Pt2CoPdNi4Si4 (I4mm)
functional: r²SCAN
bulk modulus: 222 GPa

HfAu4Hg (C2/m)
functional: r²SCAN
remark: doubtful: it relaxed to a cell whose proportions differ from the given one's by over 8%
bulk modulus: 117 GPa

LaZn2GaAl (Imm2)
functional: GGA-PBEsol
bulk modulus: 82 GPa

Cu5Al11 (P4mm)
functional: PET-MAD-S 1.6 (machine-learned potential)
bulk modulus: 103 GPa

SrGaAlSe4 (P4/nbm)
functional: GGA-PBEsol
bulk modulus: 34 GPa

Zr2Ni3CuGa2 (P3m1)
functional: SevenNet-0 (machine-learned potential)
bulk modulus: 150 GPa

Ni5Pd3Au6Al2 (C2)
functional: EAM (force field)
bulk modulus: 144 GPa

Sc2Sb2S3Te3 (Pm)
functional: PET-OMAD-S+D3(BJ) (machine-learned potential)
bulk modulus: 37 GPa